Calculated properties

Q: What does r²SCAN+rVV10//rev-vdW-DF2 give for H2 adsorbed on the Mo (110) facet (remark: the same calculation in rev-vdW-DF2 missed its lab check on binding energies)?
A: The harmonic ΔG_ads at 200 °C, 10 Pa is 0.45 eV, the harmonic ΔG_ads at 300 °C, 10 Pa is 0.64 eV and the harmonic ΔG_ads at 400 °C, 10 Pa is 0.83 eV.

Q: What does HSE06 give for Ir_{i} in alpha-quartz SiO2 in P3_221 (net spin moment: 0 μB for charge -1, 1 μB for charge -2, metastable defect configuration for charge -1) (remark: such barriers missed their lab check, and real ones can be far lower)?
A: The ΔE_b for electron capture, q = -1 (classical, from potential energy curves along the configuration coordinate) is 0.00 eV and the Marcus barrier for conduction-band electron capture by the -1 charge state is 0.01 eV.

Task: estimate the r²SCAN+rVV10 result for an unsupported monoclinic θ-Al2O3(100) film (C2/m, 6 cation layers) (indexed using lattice parameters 11.8, 2.9 and 5.6 Å, 2×1 simulation cell, 2 HF per 33 Å² added to each of the two surfaces) (remark: not checked against measurements).
Answer: d_1,2 (cation layers numbered from the surface, mean of both surfaces) 2.848 angstrom, d_2,3 (cation layers numbered from the surface, mean of both surfaces) 2.880 angstrom and d_3,4 (cation layers numbered from the surface, mean of both surfaces) 2.844 angstrom

Task: estimate the RPBE//rev-vdW-DF2 result for the reaction SiH2CH2CHCH2* → CH2CHCH2* + SiH2* on Si-terminated MnP-type RhSi(011) (axes b < a < c) (remark: not checked against measurements).
Answer: reaction energy with each species adsorbed separately -0.14 eV

Task: estimate the ωB97X-D3(BJ) result for gaseous ZrF2Cl2⁺ (doublet, cation of: dichlorodifluorozirconium).
Answer: zero-point vibrational energy 0.177 eV, minimum harmonic frequency ω_min 86 1/cm and highest harmonic frequency 758 1/cm

Q: What does rev-vdW-DF2 give for SiBrI3 adsorbed on Si-terminated C54-TiSi2(111)?
A: The ΔE_ZPE upon adsorption is 0.01 eV, the Bader charge on the adsorbate (net) is -0.10 e, the ΔWF on adsorption, 1.36 nm² per adsorbate is -0.15 eV and the highest harmonic wavenumber of the adsorbate is 429 1/cm.

Task: estimate the r²SCAN+rVV10//rev-vdW-DF2 result for the reaction Ru(C6H6)(chd)(g) + 2 SiHCl3(g) → RuSi(s) + 2 C6H6(g) + SiCl4(g) + H2(g) + 2 HCl(g) (chd: 1,3-cyclohexadiene) (remark: this method missed its lab check, putting depositions too far uphill).
Answer: electronic reaction energy ΔE_r -0.64 eV, Gibbs free energy change at 200 °C for gaseous reactants and products each at 1 bar -2.71 eV, Gibbs free energy change at 300 °C for gaseous reactants and products each at 1 bar -3.08 eV and Gibbs free energy change at 400 °C for gaseous reactants and products each at 1 bar -3.46 eV

Task: estimate the r²SCAN+rVV10 result for a slab model of the monoclinic Hf0.5Zr0.5O2 (110) surface (P21/c, free-standing, 8 cation layers) (cations ordered in alternating Hf and Zr planes, 5 H2O per surface, in-plane cell area 38 Å²) (remark: not checked against measurements; some molecules are loosely bound and turn easily; sensitive to the arrangement of H).
Answer: average metal–oxygen bond distance for O bonded to 3 cations on the side with the higher vacuum level 2.09 angstrom, average net Bader charge of O with 3 cation neighbors at the face with the higher E_vac -1.30 e, average cation–OH bond length for OH coordinated to 1 cation on the higher-vacuum-level face 2.10 angstrom, atoms-in-molecules (AIM) charge averaged over OH species bonded to 1 cation on the face with the higher-lying vacuum level -0.69 e, mean bond length of OH with 2 nearest-neighbour cations at the face of higher vacuum energy 2.14 angstrom and average net Bader charge of OH with 2 cation neighbors at the higher-vacuum-level surface -0.68 e

Task: estimate the r2SCAN result for tin-doped InP (F-43m) with a dopant concentration of 7.3×10²⁰ atoms/cm³ (3.7% of the indium replaced) (non-SOC calculation, ordered array of charge-neutral dopants, undoped r2SCAN+rVV10 cell parameters) (remark: the same calculation in HSE06 missed its lab check).
Answer: calculated E_g(charged) − E_g(neutral) for the undoped host with as many extra electrons in jellium -0.011 eV

Q: What does rev-vdW-DF2//r²SCAN+rVV10 give for tricarbonyl(trimethylenemethane)ruthenium adsorbed on a full inhibitor layer of benzoic acid (bound by PhCOOH + NH2* → C7H5O2* + NH3; 4.3 per nm²) on amorphous Si3N4 surface with 4.3 NH2 nm⁻² and 4.3 NH nm⁻² (lateral cell area: 1.16 nm²) (remark: not checked against measurements; one patch of a glass that a learned potential made; the slab has a lower form)?
A: The molecular adsorption energy (negative if bound) is -0.45 eV.

Task: estimate the r²SCAN with spin–orbit coupling result for IrTaSi in Pnma (r2SCAN-relaxed structure, b < a < c).
Answer: average Fermi velocity 3.13 ×10⁵ m/s

Task: estimate the r²SCAN on HSE06 geometries result for the P_{Si}-H_{i} complex in 4H-SiC (4H polytype, charge +1, spin 1/2, on the hexagonal site of Si, about C3v symmetry, nucleus: H with 1 C at 1.09 Å and 1 P at 1.75 Å, part of the defect, 1.75 Å from the atom with the most spin) (remark: this charge is never the stable one).
Answer: ¹H isotropic hyperfine coupling constant -12.0 MHz, ¹H anisotropic hyperfine constant b (A∥ = a + 2b) 13.7 MHz and integrated spin magnetization in the atom's Voronoi volume 0.039 electrons

Q: What does HSE06 on r²SCAN+rVV10 geometries give for tetragonal PbTiO3 with Sc replacing Ti at the 180° domain wall on (100) (coherently strained on SrTiO3, defect in the -1 charge state at (0.5, 0.5, 0.5) of the non-polar reference cell, areal defect density on the wall 1/65 Å⁻², flat-wall migration) (remark: not checked against measurements; uncorrected for its images' field, which can attract the wall; may not be converged with the cell's length)?
A: The activation energy of the single wall step that crosses the defect, taken in the easier direction is 0.238 eV, the ΔE‡ of the domain-wall step through the defect, harder direction is 0.238 eV, the largest overall uphill energy for the domain wall to get past the defect, easier of the two directions is 0.530 eV and the highest overall energy barrier for domain-wall motion past the defect in the harder direction is 0.532 eV.

Task: estimate the PBEsol result for Al randomly substituted for Ru in Ru in P6_3/mmc (12.0 defects per 100 lattice sites).
Answer: ρ_calc 11.5 g cm⁻³ and volume change relative to the perfect crystal with the same number of lattice sites (uncertainty at least 0.5 percentage points) 0.7 %

Q: What does r2SCAN give for an In atom (bonded to 5 O; 2.54 Å from the defect) at an O vacancy holding two H (charge +2; as one H on metal and a hydroxyl; the missing O was bonded to 2 In and 2 Zn; nearest metals Zn at 1.9 Å, In at 2.0 Å, In at 2.3 Å, Zn at 3.0 Å and Zn at 3.5 Å) in In-Zn-O in the amorphous phase (In:Zn at. ratio 1:2) (remark: not checked against measurements; a learned potential made the glass; without the cell's charged background, about 0.2 eV higher per unit of positive charge; with the core hole its sign may differ)?
A: The initial-state indium 1s core-electron binding energy minus its mean value in the film without defects is -0.33 eV and the In 1s binding energy shift in the initial-state approximation, relative to the same atom without the defect is 0.02 eV.

Q: What does r2SCAN give for an O atom (bonded to 2 In and 1 Ga; 3.14 Å from the defect) at an O vacancy holding one H (charge +1; as H on metal; the missing O was bonded to 1 In, 1 Ga and 1 Zn; nearest metals Zn at 2.0 Å, Ga at 2.0 Å, In at 2.5 Å, Ga at 2.7 Å and Ga at 3.1 Å) in InGaZnO4 in the amorphous state (remark: such values missed their lab check; a learned potential made the glass)?
A: The ¹⁷O C_Q is 5.62 MHz and the asymmetry parameter η of the electric field gradient tensor is 0.42.

Task: estimate the r2SCAN result for an O atom (bonded to 1 Ga and 3 Zn; to 1 Ga and 2 Zn without the defect; 3.97 Å from the defect) at an O vacancy (charge 0; the missing O was bonded to 1 In and 3 Zn; nearest metals In at 1.7 Å, Zn at 2.0 Å, Zn at 2.3 Å, Zn at 2.5 Å and Zn at 3.4 Å) in amorphous indium gallium zinc oxide with an atomic ratio of In:Ga:Zn = 3:1:2 (remark: such values missed their lab check; a learned potential made the glass; it may ionize in a larger cell).
Answer: ¹⁷O C_Q 5.02 MHz and asymmetry parameter η of the electric field gradient tensor 0.29

Q: What does rev-vdW-DF2//r²SCAN+rVV10 give for SF4 adsorbed on Si(100)-(2×1) with one OH and one H per dimer, all OH on the same side of the row (coverage 0.85 per nm², reacted: split into SF2 (unbound) and 2 × F (on Si), 2 S-F bonds opened) (remark: not checked against measurements; other products may be lower)?
A: The adsorption energy of the reacted state relative to the gas-phase molecule (negative if exothermic) is -2.18 eV.

Q: What does ωB97X-D3(BJ) give for the gas-phase abstraction Si(CH3)3(N(CH3)2) + CH3 → Si(CH3)3(N(CH2)(CH3)) + CH4?
A: The distance between the newly bonded C and H atoms in the second product is 1.10 angstrom, the MBO(C–H) for the new bond in the second product is 1.00 and the C Hirshfeld charge (product 2) is -0.17 e.

Q: What does LAK on r²SCAN geometries give for a Zn atom (bonded to 4 O; 2.75 Å from the defect) at interstitial H (charge -1; as a hydroxyl; nearest metals Zn at 2.4 Å, Zn at 2.4 Å, In at 2.6 Å, Zn at 2.7 Å and Zn at 2.7 Å) in amorphous indium gallium zinc oxide with an atomic ratio of In:Ga:Zn = 1:3:6 (remark: such values missed their lab check; a learned potential made the glass; metals trap two of the electrons, and in HSE06 such forms are almost never as stable as charge +1)?
A: The C_Q (e²qQ/h) of ⁶⁷Zn is 25.5 MHz.

Q: What does LDA give for Sr-Hf co-doped wurtzite GaN with 4.17% Sr and 4.17% Hf on the cation sites (fully relaxed, single Ga44Sr2Hf2N48 SQS) (remark: not checked against measurements)?
A: The piezoelectric coupling coefficient k_t^2 is 2.7 %.

Q: What does r²SCAN+rVV10 give for wurtzite-type AlN with boron substituted on 4.17% of the cation sites ((0001) film, ε_xx = ε_yy = +1%, single SQS cell (Al46B2N48), single ferroelectric domain)?
A: The e33 (clamped-ion) is -0.39 C/m2, the internal-strain contribution to the piezoelectric constant e33 is 2.06 C/m2 and the clamped-ion elastic stiffness C33 is 464 GPa.

Q: What does harmonic transition-state theory on r²SCAN+rVV10//rev-vdW-DF2 give for the reaction CoH(PF3)* → CoH* + PF3* on Co(0001) (remark: the same calculation in rev-vdW-DF2 missed its lab check on barriers)?
A: The log₁₀(k_−1/s⁻¹), reverse step, per site with θ = 1 for each reacting adsorbate, T = 300 °C is 7.4.

Q: What does B2GP-PLYP-D3(BJ)//ωB97X-D3(BJ) give for the gas-phase dissociative electron attachment e⁻ + YCp3 → YCp2⁻ + Cp (remark: not checked against measurements)?
A: The thermochemical onset at 0 K is 3.92 eV.

Task: estimate the RPBE//r²SCAN+rVV10 result for the removal of one surface atom as H2O(g) on initially bare wurtzite ZnO(10-10), after adsorbing 1.5 HCl per nm² (1.34 nm² cell) (remark: not checked against measurements; an upper bound).
Answer: minimum removal energy over the sites sampled, any ligands coming from the surface 1.71 eV

Task: estimate the r²SCAN-D4//PBE0-D3(BJ) result for the gas-phase reaction GeCl4 + H2O → GeCl3(OH) + HCl (remark: not checked against measurements; the barrier from the reactants' complex may be much higher).
Answer: enthalpy of activation at 298 K (one step, relative to separated reactants) 76.9 kJ/mol

Task: estimate the PBEsol on r²SCAN geometries result for slip by 1/2[1-10] on (111) in GaAs in F-43m (in the shuffle set, under 2% compressive biaxial strain in the plane) (remark: not checked against measurements).
Answer: unstable SFE with out-of-plane relaxation only 1100 mJ/m²

Q: What does rev-vdW-DF2 give for SiHCl adsorbed on Co/Si-terminated CoSi(100)?
A: The minimum bond length from adsorbed-species silicon to surface cobalt is 2.28 angstrom, the shortest Si(adsorbate)–Si(surface) bond length is 2.60 angstrom, the minimum bond length from adsorbed-species chlorine to surface cobalt is 2.44 angstrom, the d(Si–H) in the adsorbate is 1.50 angstrom and the d(Si–Cl) in the adsorbate is 2.24 angstrom.

Task: estimate the detailed balance with unit sticking on RPBE//rev-vdW-DF2 result for CHCCHO adsorbed on the Cu (111) facet (remark: the same calculation in rev-vdW-DF2 missed its lab check on binding energies).
Answer: base-10 logarithm of the desorption rate constant in s⁻¹ at 200 °C 11.3, base-10 logarithm of the desorption rate constant in s⁻¹ at 300 °C 12.5 and base-10 logarithm of the desorption rate constant in s⁻¹ at 400 °C 13.3

Task: estimate the CCSD(T)//ωB97X-D3(BJ) result for the reaction RhOCl(g) + e⁻ → RhO⁺(g) + Cl⁻(g) + e⁻ (remark: not checked against measurements; some of this molecule's thresholds have a large triples correction).
Answer: thermochemical onset at 0 K 8.43 eV

Task: estimate the r2SCAN result for interstitial-type H defect near the boundary of non-crystalline HfO2 on non-crystalline InGaZnO4 (host a-HfO2, depth from interface 1: 0.3 Å, bonded neighbors: 1 O at q = +1, 1 In and 1 Zn at q = -1) (remark: one site in one model; a metastable level in HSE06; its depth differs with its charge; the same calculation in HSE06 missed its lab check).
Answer: (0/-1) charge transition level above the VBM of amorphous InGaZnO4 0.32 eV

Task: estimate the r2SCAN result for wurtzite GaN with Sc on 8.33% of the cation sites ((0001) film at +3% biaxial strain, one quasi-random Ga44Sc4N48 cell, lowest unconstrained path found for polarization reversal in 48 formula units) (remark: not checked against measurements).
Answer: energy barrier for polarization reversal 90.7 meV per formula unit